Q: What does DFT (r2SCAN) give for a silver atom occupying a nitrogen lattice site in zirconium mononitride (Fm-3m) (remark: not checked against measurements)?
A: The dissolution energy of Ag with bulk Ag and N2 as reference states is 8.36 eV.

Task: estimate the transition-state theory on rev-vdW-DF2//r²SCAN+rVV10 result for tetrakis(dimethylamido)hafnium adsorbed on a full inhibitor layer of 1-hexyne (bound by BuCCH → C6H9* + ½ H2; 6.1 per nm²), less one molecule per cell, on bare copper(111) (1.48 nm² cell) (remark: not checked against measurements; the reference layer relaxed to a lower form; with estimated vibrations).
Answer: base-10 logarithm of the rate constant for desorption of the intact molecule in s⁻¹ at 150 °C 12.0

Task: estimate the r²SCAN+rVV10 result for the reaction O-H* + O-Hf(MeCp)2(OMe)* → (O)2Hf(MeCp)2* + MeOH (later ligand exchange; following O-H* + Hf(MeCp)2Me(OMe) → O-Hf(MeCp)2(OMe)* + CH4; the grafted Hf is bonded to one O of the surface) on amorphous SiO2 with 4.1 OH per nm² (1.45 nm² cell) (remark: this method missed its lab check on barriers; one patch of a glass that a learned potential made).
Answer: activation energy 0.84 eV, barrier for the back reaction of the adsorbed products 0.25 eV and energetic span of the reaction path, desorption included (largest rise from any state to a later one) 1.04 eV

Q: What does optB88-vdW//rev-vdW-DF2 give for Hf(CH3NCH2)(N(CH3)2)3 adsorbed on Hf/N-terminated HfN(100) (remark: the same calculation in rev-vdW-DF2 missed its lab check; the program warned about an electronic state)?
A: The reaction energy to form it from solid hafnium and gaseous CH4, NH3 and H2 is 1.58 eV.

Q: What does transition-state theory on ωB97M-V//r²SCAN+rVV10 give for the reaction N-H* + InMe3 → N-InMe2* + CH4 (first ligand exchange) on β-Si3N4(0001) substrate with reactive-site densities of 6.0 NH2/nm² and 6.0 NH/nm² (1.50 nm² cell) (remark: r2SCAN+rVV10 missed its lab check on barriers)?
A: The log10 of the number of barrier crossings per second per free site from the gas at 1 Torr, 100 °C is -6.3, the log10 of the number of barrier crossings per second per free site from the gas at 1 Torr, 200 °C is -5.1, the log10 of the number of barrier crossings per second per free site from the gas at 1 Torr, 300 °C is -4.3, the log10 of the number of barrier crossings per second per free site from the gas at 1 Torr, 400 °C is -3.7, the log10 k (s⁻¹) for barrier crossing from the adsorbed state, 100 °C is -6.3 and the log10 k (s⁻¹) for barrier crossing from the adsorbed state, 200 °C is -2.2.

Q: What does PBEsol on r²SCAN geometries give for one Ga interstitial in porous carbon-doped oxide (SiCOH) with a methyl-to-Si ratio of 2/3 (charge +1, Fermi level at mid-gap, mean over cells' lowest sites) (remark: not checked against measurements; the glass is a bond-switching model)?
A: The solution energy with respect to elemental bulk Ga is 1.38 eV and the E_sol vs. isolated Ga atom is -1.68 eV.

Task: estimate the r²SCAN+rVV10 result for HfI4 adsorbed on a full inhibitor layer of ethanol (bound by EtOH → C2H5O* + ½ H2; 5.7 per nm²), less one molecule per cell, on bare ruthenium(0001) (1.57 nm² cell) (remark: not checked against measurements; it binds more strongly between the inhibitors).
Answer: molecular adsorption energy, E(surface + molecule) − E(surface) − E(molecule) -0.49 eV

Q: What does RPBE on rescaled r²SCAN geometries give for C trapped at a vacancy of Ir in IrSi (Pnma) (remark: not checked against measurements)?
A: The log₁₀(N_vac/N_host) for a trapped C fraction of 0.5 at T = 100 °C is -6.3, the log₁₀(N_vac/N_host) for a trapped C fraction of 0.5 at T = 400 °C is -3.6 and the log₁₀(N_vac/N_host) for a trapped C fraction of 0.5 at T = 800 °C is -2.3.

Q: What does DFT (LDA) give for RP Ca2ZrO4 (stress-free, space group Pbca, the ideal Ruddlesden-Popper cell's axes a ≤ b) (remark: this method missed its lab check)?
A: The lattice constant a is 4.006 Å, the length of lattice vector b is 4.006 Å, the c-axis lattice constant is 11.594 Å and the cell volume per formula unit is 93.00 Å^3.

Task: estimate the a collision-limit estimate on ωB97M-V//PBE0-D3(BJ) result for the gas-phase reaction TiCl2(NH2)2 → TiCl2(NH2) + NH2 (remark: not checked against measurements).
Answer: log₁₀ of the upper-bound high-pressure-limit rate coefficient in s⁻¹ at 200 °C -17.1, log₁₀ of the upper-bound high-pressure-limit rate coefficient in s⁻¹ at 300 °C -11.0 and log₁₀ of the upper-bound high-pressure-limit rate coefficient in s⁻¹ at 400 °C -6.8

Q: What does r²SCAN (VASP) give for substitutional Sc on the Si site at the I3 (T2) (0001) stacking fault in silicon (P63/mmc) (charge -1, relative to its site in the bulk) (remark: not checked against measurements; a lower structure may be missing)?
A: The E_seg (hexagonal stacking, 1.2 Å from the fault midplane) is 0.125 eV, the site energy at 2.0 Å from the fault center (cubic stacking) is 0.043 eV, the site energy at 4.3 Å from the fault center (cubic stacking) is 0.050 eV, the E_seg (hexagonal stacking, 5.1 Å from the fault midplane) is 0.135 eV and the E_seg (hexagonal stacking, 13.8 Å from the fault midplane) is 0.002 eV.

Task: estimate the HISS result for interstitial O (O_i) in monoclinic hafnium oxide (P21/c) (net spin 1 μB at charge -1 and 0 μB at charge -2) (remark: one charge is never the lowest (negative U); the host also self-traps holes; such values missed their lab check).
Answer: photon energy of vertical emission on hole capture at charge -2, if radiative 0.90 eV and optical ionization energy (vertical) for hole detrapping from charge -1 4.67 eV

Task: estimate the rev-vdW-DF2//r²SCAN+rVV10 result for initially bare Si0.5Ge0.5(100), with buckled dimers (p(2×2)), after adsorbing 0.8 HCl per nm² (1.23 nm² cell) (remark: one random arrangement of the alloy; r2SCAN+rVV10 missed its lab check on level shifts).
Answer: shift of the vacuum level from the unmodified surface, relative to the potential deep in the slab 0.11 eV

Q: What does PBE0-D3(BJ)//ωB97X-D3(BJ) give for an intermediate (INT) between the reactants MoOCl3 + BH3 and the addition product MoH(BH2O)Cl3 in the gas phase (doublet, with both the old and the new bonds) (remark: not checked against measurements)?
A: The H(298 K) − ΣH(free reactants, 298 K) is -88.7 kJ mol⁻¹.

Q: What does ωB97M-V//PBE0-D3(BJ) give for the gas-phase reaction TiF4 + H2S → TiF3(SH) + HF (remark: not checked against measurements)?
A: The ΔH(298 K) of reaction is 88.3 kJ mol⁻¹, the ΔG (298 K, 1 bar) is 83 kJ mol⁻¹, the ΔG (500 K, 1 bar) is 80 kJ mol⁻¹ and the ΔG (700 K, 1 bar) is 76 kJ mol⁻¹.

Task: estimate the r²SCAN+rVV10 result for HfO2:Sc (Pca2₁, 6.25% cation-site substitution, 1.56% of O sites vacant for charge balance) ((001) film at +2% biaxial strain, one quasi-random Hf30Sc2O63 cell).
Answer: cell volume per cation 34.09 Å^3, ⟨δ_polar⟩ of the anions from fluorite sites 0.254 Å and half the trace of the in-plane stress tensor (tensile positive) 8.6 GPa

Task: estimate the ωB97M-V//ωB97X-D3(BJ) result for the electron-attachment-induced fragmentation of vapor-phase SiClBr into SiBr⁻ and neutral Cl (remark: not checked against measurements).
Answer: thermodynamic energy threshold E_thr at 0 K 3.25 eV

Task: estimate the binary-encounter-Bethe (BEB) theory on Hartree-Fock orbitals with an ωB97M-V threshold result for gaseous Cr(CO)3 (name: tricarbonylchromium) (remark: not checked against measurements; Hartree-Fock's electronic state may differ from DFT's; a ground state's spin is unsure).
Answer: total electron impact ionisation cross-section at 8 eV 0.286 Å², total electron impact ionisation cross-section at 10 eV 0.761 Å², total electron impact ionisation cross-section at 12 eV 1.16 Å², total electron impact ionisation cross-section at 15 eV 1.78 Å², total electron impact ionisation cross-section at 20 eV 3.32 Å² and total electron impact ionisation cross-section at 30 eV 6.66 Å²

Q: What does rev-vdW-DF2 give for AlH2(CH2CHCH2) on Al/Ni-terminated NiAl(110)?
A: The shortest Al–Ni bond length between adsorbate and surface is 2.39 Å, the shortest Al-Al bond length at the adsorbate/surface interface is 2.62 Å, the shortest H–Al bond length between adsorbate and surface is 1.78 Å, the shortest H–Ni bond length between adsorbate and surface is 1.56 Å, the Al–C bond distance in the adsorbate is 2.00 Å and the largest C-C bond length inside the adsorbate is 1.48 Å.

Task: estimate the r²SCAN+rVV10 result for the ligand transfer F* + HCl → Cl* + HF, which hands Cl to a top Ga atom (originally bonded to 5 F) on (01-12) GaF3 at the fivefold site (2.01 nm² cell) (remark: this method missed its lab check on barriers; a higher saddle may lie on the way; no saddle was found; the ligand ends on another atom).
Answer: transition-state energy relative to the initial state of the path 1.00 eV

Q: What does r²SCAN+rVV10 give for SiH3Cl adsorbate on a hydroxylated α-Al2O3(0001) surface with a bridging OH coverage of 15.3 per nm² (coverage 0.73 per nm², intact) (remark: not checked against measurements)?
A: The binding energy to the surface (negative if bound) is -0.45 eV.

Q: What does DD-RSH-CAM give for Sn on the Al site (SnAl) in YAl3N4 (Cm) (an ordered alloy, on the 2a site with 4 N neighbours at a mean 1.96 Å) (remark: a charge may not be stable; this method missed its lab check)?
A: The (-/3-) CTL above the VBM is 4.19 eV and the (-/3-) CTL below the CBM is 0.08 eV.

Q: What does r²SCAN+rVV10 give for wurtzite-structure Al0.67Sc0.33N with 8.33% of its cation sites occupied by La ((0001) film at +2% biaxial strain, one quasi-random Al28Sc16La4N48 cell, uniform polarization reversal through the layered hexagonal structure) (remark: not checked against measurements)?
A: The barrier height for polarization switching is 194.4 meV per formula unit, the energy difference between the reversed and initial states at fixed dopant positions is 11.0 meV per formula unit and the Ps = ΔP/2 along the c axis is 91.8 μC cm⁻².

Task: estimate the B2GP-PLYP-D3(BJ)//ωB97X-D3(BJ) result for the gas-phase ion-pair formation e⁻ + In(CF3)2 → In(CF3)⁺ + CF3⁻ + e⁻ (remark: not checked against measurements).
Answer: thermodynamic energy threshold E_thr at 0 K 7.10 eV

Q: What does PBEsol on r²SCAN+rVV10 geometries give for rutile TiO2 with 1 Ti replaced by Al and 1 by Ta in a supercell of 8 formula units (lowest arrangement found, (110) film at +2% biaxial strain, space group P1, the ideal rutile cell's axes a ≤ b) (remark: not checked against measurements; for one orientation of the dopants)?
A: The average a-axis dynamical effective charge of titanium is 5.84 e, the bb component of the Born effective charge tensor averaged over Ti sites is 5.83 e, the mean Z*cc(Ti) is 6.86 e, the average a-axis dynamical effective charge of aluminum is 3.61 e, the bb component of the Born effective charge tensor averaged over Al sites is 3.58 e and the mean Z*cc(Al) is 4.24 e.

Q: What does RPBE on PBEsol geometries give for Nb solute substituting for Mo at the screw dislocation with Burgers vector 1/2⟨111⟩ in molybdenum (Im-3m) (Burgers vector 1/2⟨111⟩, line along ⟨111⟩, one defect per 8.1 Å of line) (remark: the same calculation in r2SCAN missed its lab check in other metals; only the best place tried, as it's hardly bound or is repelled)?
A: The dislocation binding energy Eb (Eb > 0 means attraction) is 0.01 eV.

Q: What does r²SCAN+rVV10 on rev-vdW-DF2 geometries give for one rhenium atom on an unsupported, defect-free monolayer of 1H-TaS2 (remark: not checked against measurements; noisy, as this method makes the sheet falsely magnetic)?
A: The permeation barrier across the sheet, referenced to the landing site is 2.98 eV.

Q: What does PBE0-D3(BJ)/SMD//B3LYP-D4 give for the HF-aided reaction of liquid water with SiH2(SiH3)-Br (a cluster model of silicon after a halogen etch) that breaks the Si-Br bond (3 further explicit waters, etchant at 1 mol/L, associative path) (remark: this method missed its lab check; the change with temperature is unreliable; rough, as its top isn't a saddle)?
A: The log10(k_Eyring/s⁻¹) per bond at 80 °C with 1 mol/L etchant is 6.8.

Q: What does LAK on r²SCAN geometries give for an O atom (bonded to 2 In and 2 Zn; 2.55 Å from the defect) at interstitial H (charge -1; as H on metal; nearest metals In at 1.8 Å, Ga at 1.8 Å, Zn at 2.8 Å, Ga at 3.0 Å and In at 3.1 Å) in amorphous In-Ga-Zn oxide (In:Ga:Zn = 2:3:1) (remark: such values missed their lab check; a learned potential made the glass; usually not the lowest form at this charge)?
A: The electric quadrupole coupling constant C_Q of the O-17 nucleus is 1.24 MHz.

Task: estimate the HSE06 ΔSCF on r²SCAN geometries result for a S substitutional (SGe) in diamond-cubic germanium (Fd-3m) (at the measured lattice, charge 0, atom: Ge with 3 Ge at 2.47 Å, 2.1 Å from the defect) (remark: such values missed their lab check; one k-point can split like atoms by about 0.3 eV).
Answer: Ge 2p XPS chemical shift relative to the defect-free host -0.92 eV

Task: estimate the DFT (r2SCAN) result for interstitial O in a non-crystalline In-Ga-Zn mixed oxide (In:Ga:Zn = 4:1:1 by moles of metal) (at a site where it rests at charge 0 as a peroxide ion, with O bonded to In at 2.21 Å, In at 2.24 Å, and O bonded to In at 2.16 Å, In at 2.19 Å, In at 2.36 Å, Fermi level at the conduction band minimum, against ½O2) (remark: a learned potential made the glass; not checked against measurements, and a related check on crystals missed; one site in one model).
Answer: formation energy of the defect in the 0 charge state 0.68 eV and formation energy of the defect in the -2 charge state -0.45 eV

Q: What does rev-vdW-DF2 give for an ordered monolayer of the thiol C12H10S (R-SH → RS* + H*, R = biphenyl-4-yl, H* on a surface anion) on bare monoclinic WO3(001) (1.84 molecules per nm², 1 per cell) (remark: protons moved, so the layer isn't quite the equation's product)?
A: The mean count of surface attachment bonds is 1 per molecule and the S(molecule)–W(surface) bond length is 2.92 Å.